Calculated properties

compound & system & method & remark & lower limit of log10 of the uptake-rate ratio Cu(111)/SiO$_2$ at 250 °C & lower limit of log10 of the uptake-rate ratio Cu(111)/SiO$_2$ at 350 °C & upper bound of log_10(r_Cu(111)/r_SiO$_2$), r = uptake rate, at 250 °C & upper bound of log_10(r_Cu(111)/r_SiO$_2$), r = uptake rate, at 350 °C \\
\hline
pristine Cu(111) compared to a-SiO$_2$ with a surface OH density of 4.1 per nm² & initial uptake of Si(NCO)4 with no inhibitor, precursor at 10 Pa & transition-state theory on optB88-vdW//r²SCAN+rVV10 (no better than guessing on published processes) & r2SCAN+rVV10 missed its lab check on sticking probabilities; first steps on ideal surfaces, not a film's selectivity; one patch of a glass that a learned potential made; the limits are for a further step that takes 1 s or no time; the reference surface relaxed to a lower form; the slab has a lower form; this approach missed its lab check on selectivity; uptake on Cu(111) may be too high & -4.4 & -5.4 & -2.0 & -1.4 \\